Calculated properties

Cs2SrCdCl6 in #225
functional: DFT-LDA
mean high-frequency relative permittivity: 2.979
directionally averaged long-wavelength refractive index: 1.726
birefringence (ne − no): 0.000

HfZrPd2 in Pmmm
functional: HSE06 hybrid DFT
wavenumber of the lowest-lying optical phonon at the Brillouin zone centre (negative if imaginary): 77.41 cm-1

rock salt ZnO in #225, -1.5% uniaxial strain along [111]
functional: DFT (PBEsol)
wavenumber of the lowest-lying optical phonon at the Brillouin zone centre (negative if imaginary): 238.4 cm-1
mean high-frequency relative permittivity: 5.399
directionally averaged long-wavelength refractive index: 2.324
birefringence (ne − no): -0.011
experimental value: unstrained ZnO (wurtzite, P63mc): electronic permittivity = 3.75, refractive index = 2.029 (one of two listed values); unstrained ZnO (zincite, P63mc): size of the birefringence = 0.016 (at 589 nm, uniaxial positive)

ScMoSnN in P-6m2
functional: DFT (PBEsol)
room-temperature resistivity: 28.0 μΩ·cm

Y2Si3Ge in #20
functional: DFT (PBEsol)
bulk elastic modulus: 88 GPa

Na3SeO4H in #215
functional: DFT-LDA
wavenumber of the lowest-lying optical phonon at the Brillouin zone centre (negative if imaginary): 134.8 cm-1
mean high-frequency relative permittivity: 3.393
directionally averaged long-wavelength refractive index: 1.842
birefringence (ne − no): 0.000

Ti2Cr2CN in #74
functional: SCAN+rVV10
volume per atom: 10.4 A^3/atom

Nb4B2SnAs in #187
functional: SevenNet-l3i5 (machine-learned potential)
remark: without LO-TO splitting
ω_max(Γ): 505 cm-1

Cu3Al2NiO6 in C2/m
functional: PET-OMat-S (machine-learned potential)
volume per atom: 10.5 A^3/atom

TaRuRhAl in I-4m2
functional: PET-OMAD-S (machine-learned potential)
remark: without LO-TO splitting
ω_max(Γ): 303 cm-1

Mg6TeS5 in #8
functional: PET-OMat-S+D3(BJ) (machine-learned potential)
remark: without LO-TO splitting
ω_max(Γ): 400 cm-1

La2Rh4NiPdB2 in I4/mmm
functional: HSE06 hybrid DFT
density of states N(E) averaged over approximately EF ± 0.2 eV: 0.117 states/eV per atom